Computed values

We ran optB88-vdW//r²SCAN+rVV10 on H2O adsorbed on a full inhibitor layer of diethyl sulfide (bound by Et2S → C2H5S* + C2H5*; 2.5 per nm²) on Ru(0001) (clean surface) (1.57 nm² cell) (remark: r2SCAN+rVV10 missed its lab check on layers' densities and losses; the reference surface relaxed to a lower form) and found that its adsorption energy for molecular (undissociated) adsorption, negative if favourable is -0.34 eV.
We ran transition-state theory on r²SCAN+rVV10 on the reaction Mo(cht)(CO)3 → Mo(cht)(CO)2* + CO* (and then CO leaves to the gas; Mo(cht)(CO)3 = tricarbonyl(cycloheptatriene)molybdenum) at a full inhibitor layer of acetylacetone (enol) (bound by Hacac → C5H7O2* + ½ H2; 3.4 per nm²), less one molecule per cell, on TiN (100), bare (1.78 nm² cell, gas at 10 Pa) (remark: not checked against measurements; a spectator ligand has slipped on or left its metal; with estimated vibrations) and found that its Arrhenius activation energy of the reaction from the adsorbed state at 250 °C is 1.25 eV, its log10 of the first-order pre-exponential factor for reaction of the adsorbed species in s⁻¹ at 250 °C is 13.1, its log k (base 10, k in s⁻¹) for the surface reaction from the adsorbed state at 250 °C is 1.0, its log10(k$_{rev}$/s⁻¹) at 250 °C is 7.4, its Arrhenius-form activation energy for release of the gaseous product from the surface at 250 °C is 0.94 eV and its log10(ν$_{des}$ / s⁻¹) of the gaseous product at 250 °C is 15.8.
We ran transition-state theory on rev-vdW-DF2//r²SCAN+rVV10 on the reaction [C5H14NSi]* + HfCl4 → Cl* + [C5H14NSi]HfCl3* at a full inhibitor layer of (dimethylamino)trimethylsilane (bound by SiMe3(NMe2) → SiC5H14N* + ½ H2; 2.0 per nm²) on Rh(111) (clean surface) (0.99 nm² cell, gas at 10 Pa) (remark: not checked against measurements; its electronic state is in doubt; r2SCAN+rVV10's magnetism here may be an artefact; with estimated vibrations) and found that its log k (base 10, k in s⁻¹) for the surface reaction from the adsorbed state at 250 °C is 1.8.
When the reaction C3H7O* → C3H6 + OH* at a full inhibitor layer of isopropanol (bound by iPrOH → C3H7O* + ½ H2; 4.0 per nm²) on bare W(110) (1.48 nm² cell) is calculated with transition-state theory on r²SCAN+rVV10 (remark: this method missed its lab check on layers' densities and losses; the loss may only thin the layer; with estimated vibrations), the base-10 logarithm of the per-site net rate in s⁻¹ at 150 °C, assuming no competing reactions is 2.1, the base-10 logarithm of the per-site net rate in s⁻¹ at 250 °C, assuming no competing reactions is 4.3, the base-10 logarithm of the per-site net rate in s⁻¹ at 350 °C, assuming no competing reactions is 5.8 and the base-10 logarithm of the per-site net rate in s⁻¹ at 450 °C, assuming no competing reactions is 6.8.
We ran transition-state theory on rev-vdW-DF2//r²SCAN+rVV10 on the reaction [C5H7O2]* + MoCl5 → Cl* + [C5H7O2]MoCl4* at a full inhibitor layer of acetylacetone (enol) (bound by Hacac + OH* → C5H7O2* + H2O; 3.3 per nm²) on amorphous HfO$_2$ surface bearing 6.7 OH groups per nm² (1.19 nm² cell, gas at 10 Pa) (remark: not checked against measurements; an electron may have moved between the precursor and the surface; one patch of a glass that a learned potential made; the adsorbed precursor is ionized, so this holds only at about one per cell; the product can fall back, so it assumes a further step that takes 1 s; with estimated vibrations) and found that its base-10 logarithm of the per-site net rate in s⁻¹ at 250 °C, assuming no competing reactions is -16.7, its base-10 logarithm of the per-site net rate in s⁻¹ at 400 °C, assuming no competing reactions is -16.1 and its base-10 logarithm of the per-site net rate in s⁻¹ at 550 °C, assuming no competing reactions is -15.6.
We ran r²SCAN+rVV10 on the reaction O-[C3H9Si]* + Co(iPr-amd)2 → O-Co(iPr-amd)* + [C3H9Si]iPr-amd (Co(iPr-amd)2 = bis(N,N'-diisopropylacetamidinato)cobalt) at a full inhibitor layer of (dimethylamino)trimethylsilane (bound by SiMe3(NMe2) + H* → SiC3H9* + C2H7N; 2.8 per nm²), less one molecule per cell, on amorphous SiO$_2$ surface bearing 4.1 OH groups per nm² (1.45 nm² cell) (remark: not checked against measurements; a higher saddle may lie on the way; an unconfirmed saddle; one patch of a glass that a learned potential made; the slab has a lower form) and found that its E$_{TS}$ − E(separated reactants) is 2.48 eV and its activation energy E$_a$ referenced to the adsorbed state is 3.30 eV.
When the reaction Ru(cymene)(chd) → C16H21Ru* + H* (by C-H scission; Ru(cymene)(chd) = (1,3-cyclohexadiene)(p-cymene)ruthenium) on Mo(110) (clean surface) (1.12 nm² cell) is calculated with r²SCAN+rVV10 (remark: crowded by its periodic images), the Bader partial charge on the reacting Mo atom in the transition-state structure is 0.36 e, the Bader partial charge on the reacting C atom in the transition-state structure is -0.04 e and the Bader partial charge on the reacting H atom in the transition-state structure is -0.29 e.
We ran r²SCAN+rVV10 on the reaction Ir(MeCp)(chd) → C12H14Ir* + H* (by C-H scission; Ir(MeCp)(chd) = (1,3-cyclohexadiene)(methylcyclopentadienyl)iridium) at a full inhibitor layer of aniline (bound by aniline → C6H6N* + ½ H2; 5.4 per nm²), less one molecule per cell, on Cu(111) (clean surface) (1.48 nm² cell) and found that its reacting C-H distance at the transition state is 1.79 Å, its reacting H-Cu distance at the transition state is 1.85 Å and its reacting C-Cu distance at the transition state is 2.92 Å.
We ran transition-state theory on rev-vdW-DF2//r²SCAN+rVV10 on the reaction [C2H5O]* + MoO2Cl2 → Cl* + [C2H5O]MoO2Cl at a full inhibitor layer of ethanol (bound by EtOH → C2H5O* + H*; 5.1 per nm²) on bare C54-phase TiSi$_2$(001) (1.57 nm² cell, gas at 10 Pa) (remark: not checked against measurements; from a constrained structure, not a true saddle; the slab has a lower form; the top may be a constrained point on the way into the layer; with estimated vibrations) and found that its Arrhenius activation energy of the reaction from the adsorbed state at 400 °C is 0.57 eV, its log k (base 10, k in s⁻¹) for the surface reaction from the adsorbed state at 400 °C is 6.1 and its log10 of the reactive sticking probability at 400 °C is -7.4.
When the reaction O-[C3H9Si]* + MoCl5 → O-MoCl4* + [C3H9Si]Cl at a full inhibitor layer of (dimethylamino)trimethylsilane (bound by SiMe3(NMe2) + H* → SiC3H9* + C2H7N; 2.7 per nm²) on amorphous MoO$_3$ slab with a surface OH density of 4.1 per nm², modeling the native oxide on molybdenum (1.46 nm² cell, gas at 10 Pa) is calculated with transition-state theory on rev-vdW-DF2//r²SCAN+rVV10 (remark: not checked against measurements; an unconfirmed saddle; one patch of a glass that a learned potential made; with estimated vibrations), the log k (base 10, k in s⁻¹) for the surface reaction from the adsorbed state at 400 °C is -7.6.